[r2SCAN + defect scattering theory] Al3Nb (I4/mmm), Nb vacancy, D022 structure (remark: not checked against measurements; only the initial slope, as a whole at.% may add far less): residual resistivity in the dilute limit (averaged over directions) = 101 μΩ cm per at.%, residual resistivity in the dilute limit (along a) = 114 μΩ cm per at.%, residual resistivity in the dilute limit (along c) = 74.0 μΩ cm per at.%